CaNiF6 (R-3, rhombohedral) by PBEsol+U -> atomic volume 13.0 Å^3/atom